DFT results

When a free-standing (111) slab of polar orthorhombic (Pca21) ZrO2 with 6 cation layers (polar axis c, with 1 × (OH⁻ added on the positive face and H⁺ added on the negative face), doped with 1 Al for Zr and 1 interstitial H per 46 Å² cell, dopants in the middle layers) is calculated with r²SCAN on r²SCAN+rVV10 geometries (remark: not checked against measurements), the solution energy (taking up corundum and H2O and giving off monoclinic ZrO2) is 0.970 eV per Al.